Computed values

We ran DFT (r2SCAN) on amorphous Si0.73Al0.27O0.541N0.883 (remark: a learned potential made the glass) and found that its static dielectric constant is 7.49. We ran DFT (r2SCAN) on amorphous 65.2HfO2·24.3SiO2·7.2Ta2O5·3.3La2O3 (remark: a learned potential made the glass) and found that its static dielectric constant is 15.1. When amorphous 77SnO2·23ZrO2 is calculated with DFT (r2SCAN) (remark: a learned potential made the glass), the static dielectric constant is 16.4. When amorphous 58HfO2·29SiO2·13TiO2 is calculated with DFT (r2SCAN) (remark: a learned potential made the glass), the static dielectric constant is 15.1. When amorphous In80Ge20 oxide is calculated with DFT (r2SCAN) (remark: a learned potential made the glass), the static dielectric constant is 14.1. We ran DFT (r2SCAN) on amorphous Ge35As9Se56 (remark: a learned potential made the glass) and found that its static dielectric constant is 11.7. We ran DFT (r2SCAN) on amorphous 56SnO2·32ZnO·12SiO2 (remark: a learned potential made the glass) and found that its static dielectric constant is 13.6. When amorphous 62.8HfO2·16.3Al2O3·20.9SiO2 is calculated with DFT (r2SCAN) (remark: a learned potential made the glass), the static dielectric constant is 11.9.